DFT results

LaCsS2 (R3m) by r2SCAN+rVV10 → mean atomic volume 32.3 Å³ per atom
PbBrI (P2_1/m), -2% biaxial strain in the (100) plane by rVV10 → mean atomic volume 39.1 Å³ per atom